Calculated properties

Formula & Symmetry & System & Method & Remark & Electron affinity [eV] & expt. \\
\hline
(100)-oriented TiSiO4 surface & Pmn21, orthorhombic & 8.5 Å thick layer & DFT (PBE) & - & 4.06 & - \\
CdI2-type MgCl2 & - & nanosheet, N = 3 layers & PBE0 & - & 1.68 & - \\
(11-20)-oriented ordered In0.5Al0.5Sb surface & R3m, rhombohedral & 4.5 Å thick layer & HSE06@PBE & - & 3.53 & - \\
CuPt-ordered InGaAs2 & R3m & (11-20) surface, 4.2 Å film & HSE06 hybrid DFT & - & 3.29 & - \\
GaAlP2 & P3m1 & (11-20) surface, 3.9 Å film & LAK & - & 3.64 & - \\
NbReS4 & - & Ta_Nb in a sheet, x_Ta = 16.7% & DFT (PBE) & - & 4.33 & - \\
MgCdZn3Se5 & R3m & (11-20) surface, 4.1 Å film & DFT (PBEsol) & - & 3.49 & - \\
In3TeSeS & - & nanosheet & r²SCAN+D4 & doubtful & 4.30 & - \\
ZrS2 & P63mc & sheet, 1 layer & r²SCAN+rVV10 & - & 5.32 & - \\
(11-20)-oriented HgZnSeTe surface & R3m, rhombohedral & 6.6 Å thick layer & HSE06 hybrid DFT & - & 3.95 & - \\
Janus PtSSe & P3m1, trigonal & nanosheet, N = 2 layers & MS2 & doubtful & 5.38 & - \\
InAl2P3 & P3m1 & (11-20) surface, 7.9 Å film & DFT (PBEsol) & - & 4.28 & - \\
(010)-oriented CaZrS3 surface & Pnma, orthorhombic & 3.7 Å thick layer & r²SCAN+D3(BJ) & - & 3.93 & - \\
(100)-oriented PbSnS2 surface & C2/m, monoclinic & 14.4 Å thick layer & DFT (PBE) & - & 4.09 & - \\
SnSSe & Cm & sheet, 1 layer & HSE06@PBE & doubtful & 5.06 & - \\
Al2PAs & R3m & (11-20) surface, 6.0 Å film & PBE+D3 & - & 4.94 & - \\
(11-20)-oriented ordered Na0.5Li0.5Cl surface & R-3m, rhombohedral & 5.6 Å thick layer & DFT (PBEsol) & - & 1.80 & - \\
Li2TiF6 & P42/mnm & (001) surface, 4.5 Å film & DFT (PBEsol) & - & 3.60 & - \\
Ti2N2ClBr & Pmm2, orthorhombic & nanosheet, N = 2 layers & PBE+D3(BJ) & doubtful & 5.54 & - \\
TlI & Cmcm & sheet, 3 layers & DFT-LDA & - & 3.32 & TlI (Cmcm): electron affinity = 3 eV (p-type) \\
(100)-oriented beta-NaFeO2-type MgSiN2 surface & - & 13.3 Å thick layer & DFT (PBE) & - & 2.57 & - \\
(10-10)-oriented PbCdTe2 surface & R-3m, rhombohedral & 5.2 Å thick layer & DFT (PBE) & - & 3.99 & - \\
(110)-oriented ZB GaAs surface & - & 12.2 Å thick layer & r2SCAN meta-GGA & - & 3.94 & electron affinity = 4.07 eV (single crystal, (110) face, photoelectric threshold minus gap) \\
SiO2 & - & (110)-oriented film, roughly 11 angstroms thick & DFT-LDA & - & 4.83 & - \\